Simulation summary

Calculations on rhombohedral chromium titanium hafnium nitride (Cr$_2$TiHf$_2$N$_5$) (R$\bar{3}$m) with PBEsol+DMFT yield a largest lasting moment of a d shell in the paramagnet of 2.660 μB and a largest instantaneous moment of a d shell of 2.942 μB.
With PBEsol+DMFT, we obtain for a neutral Ti vacancy in TiMn4Sn (F-43m) (24-atom cell) a largest lasting moment of a d shell in the paramagnet of 1.055 μB and a largest instantaneous moment of a d shell of 2.256 μB.
With PBEsol+DMFT, we obtain for the neutral Te vacancy (Vac$_{\mathrm{Te}}$) (site 4 of 8) in trigonal tungsten molybdenum vanadium telluride (WMo$_2$VTe$_8$) (P3m1) (36-atom simulation cell) a largest lasting moment of a d shell in the paramagnet of 0.750 μB and a largest instantaneous moment of a d shell of 1.976 μB.
With PBEsol+DMFT, we obtain for a (001) slab of tetragonal chromium(II) bromide (CrBr$_2$) (P4$_2$/mnm) (t$_{film}$ = 9.4 Å) a largest lasting moment of a d shell in the paramagnet of 4.041 μB and a largest instantaneous moment of a d shell of 4.101 μB.
With PBEsol+DMFT, we obtain for triclinic S7 Te1 V1 W3 (P1) a largest lasting moment of a d shell in the paramagnet of 0.274 μB and a largest instantaneous moment of a d shell of 1.807 μB.
Calculations on tetragonal Fe-Pt-Pd compound Fe$_3$Pt$_2$Pd (P4/mmm) with PBEsol+DMFT yield a largest lasting moment of a d shell in the paramagnet of 2.655 μB and a largest instantaneous moment of a d shell of 2.853 μB.
With PBEsol+DMFT, we obtain for tetragonal Co-Pt-Ni compound Co$_2$PtNi (P4/mmm) a largest lasting moment of a d shell in the paramagnet of 1.361 μB and a largest instantaneous moment of a d shell of 1.809 μB.
With PBEsol+DMFT, we obtain for a Fe-on-Zn substitution (Fe$_{\mathrm{Zn}}$) in wurtzite zinc selenide (x_Fe = 5.56%) a largest lasting moment of a d shell in the paramagnet of 3.838 μB and a largest instantaneous moment of a d shell of 3.865 μB.
With PBEsol+DMFT, we obtain for a (010) film of Mn2Ag2AlS6 (about 10 Å thick (on the ordered crystal's own axes)) a largest lasting moment of a d shell in the paramagnet of 3.890 μB and a largest instantaneous moment of a d shell of 4.021 μB.
Calculations on a Zn-on-Co substitution (Zn$_{\mathrm{Co}}$) (next to 9 Co and 3 Ir) in hexagonal Ir-Co compound IrCo$_5$ (P$\bar{6}$2m) (site fraction 1/30) with PBEsol+DMFT yield a largest lasting moment of a d shell in the paramagnet of 0.719 μB and a largest instantaneous moment of a d shell of 1.623 μB.
Calculations on monoclinic P1 Se4 Ti1 (P2/m) with PBEsol+DMFT yield a largest lasting moment of a d shell in the paramagnet of 0.074 μB, a largest instantaneous moment of a d shell of 1.485 μB and a mass enhancement of the quasiparticles of 1.055.
With PBEsol+DMFT, we obtain for a neutral Sb-on-Ni antisite (Sb$_{\mathrm{Ni}}$) (site 1 of 3) in tetragonal nickel antimonide (Ni$_6$Sb) (P4/mmm) (28-atom simulation cell) a largest lasting moment of a d shell in the paramagnet of 0.249 μB and a largest instantaneous moment of a d shell of 1.033 μB.
With PBEsol+DMFT, we obtain for monoclinic B1 C3 Fe1 Mn3 (Pm) a largest lasting moment of a d shell in the paramagnet of 1.964 μB and a largest instantaneous moment of a d shell of 2.596 μB.
With PBEsol+DMFT, we obtain for L10 CoPt (P4/mmm) a largest lasting moment of a d shell in the paramagnet of 1.401 μB and a largest instantaneous moment of a d shell of 1.847 μB.
Calculations on a Sc-on-Cr substitution (Sc$_{\mathrm{Cr}}$) in A15 Cr$_3$Rh (site fraction 1/24) with PBEsol+DMFT yield a largest lasting moment of a d shell in the paramagnet of 0.695 μB and a largest instantaneous moment of a d shell of 2.164 μB.
With PBEsol+DMFT, we obtain for cubic As1 Mo6 Sb1 (Pm$\bar{3}$) a largest lasting moment of a d shell in the paramagnet of 0.065 μB, a largest instantaneous moment of a d shell of 1.758 μB and a mass enhancement of the quasiparticles of 1.109.
With PBEsol+DMFT, we obtain for a (010) slab of orthorhombic barium ruthenium oxide (BaRu$_2$O$_6$) (Pbam) (t$_{film}$ = 10.1 Å) a largest lasting moment of a d shell in the paramagnet of 0.998 μB, a largest instantaneous moment of a d shell of 1.888 μB and a mass enhancement of the quasiparticles of 1.952.
With PBEsol+DMFT, we obtain for a neutral Se vacancy (site 4 of 4) in Mo3VSe8 (P-6m2) (36-atom cell) a largest lasting moment of a d shell in the paramagnet of 0.585 μB and a largest instantaneous moment of a d shell of 1.875 μB.
With PBEsol+DMFT, we obtain for tetragonal Ta-Ni-Al compound Ta$_4$NiAl (P4/mcc) a largest lasting moment of a d shell in the paramagnet of 0.035 μB and a largest instantaneous moment of a d shell of 1.087 μB.
Calculations on tetragonal Sc-V-Ir compound ScVIr$_6$ (P4/mmm) with PBEsol+DMFT yield a largest lasting moment of a d shell in the paramagnet of 0.107 μB, a largest instantaneous moment of a d shell of 1.815 μB and a mass enhancement of the quasiparticles of 1.027.
With PBEsol+DMFT, we obtain for a Mn-on-Fe substitution (Mn$_{\mathrm{Fe}}$) in cubic Gd-Fe compound GdFe$_2$ (Fd$\bar{3}$m) (site fraction 1/16) a largest lasting moment of a d shell in the paramagnet of 2.355 μB and a largest instantaneous moment of a d shell of 2.904 μB.
With PBEsol+DMFT, we obtain for an Al-on-Ga substitution (Al$_{\mathrm{Ga}}$) in rhombohedral Mn-Ga compound MnGa$_4$ (R$\bar{3}$m) (site fraction 1/24) a largest lasting moment of a d shell in the paramagnet of 0.656 μB and a largest instantaneous moment of a d shell of 1.990 μB.
Calculations on a Re-on-W substitution (Re$_{\mathrm{W}}$) in tetragonal W-Fe-Ni compound WFe$_2$Ni (I$\bar{4}$m2) (site fraction 1/8) with PBEsol+DMFT yield a largest lasting moment of a d shell in the paramagnet of 1.179 μB and a largest instantaneous moment of a d shell of 2.054 μB.
With PBEsol+DMFT, we obtain for orthorhombic Fe-Ag-Ni compound Fe$_5$Ag$_4$Ni (Pmmm) a largest lasting moment of a d shell in the paramagnet of 2.599 μB and a largest instantaneous moment of a d shell of 2.760 μB.